First-principles data

r²SCAN run on La3Al2 [Immm], (103) surface finished: surface energy = 0.95 J/m^2
r²SCAN run on (100)-oriented HfCa2O4 surface [C2/m] finished: surface energy = 0.77 J/m^2
r²SCAN run on (100)-oriented Bi3Pd12Mn surface [P4/mmm] finished: surface energy = 1.32 J/m^2
r²SCAN+U run on (100)-oriented mullite-type Fe4Bi2O9 surface finished: surface energy = 0.86 J/m^2
r²SCAN run on (101)-oriented Al2Pd2La surface [P4/nmm] finished: surface energy = 1.35 J/m^2
r²SCAN+rVV10 run on (10-1)-oriented Bi3SbTe2 surface [C2/c] finished: surface energy = 0.37 J/m^2
r²SCAN run on (001)-oriented Pt2Ge surface [I4/mmm] finished: surface energy = 1.20 J/m^2
r²SCAN run on (101)-oriented Pt2Ca2Ge surface [C2/c] finished: surface energy = 0.95 J/m^2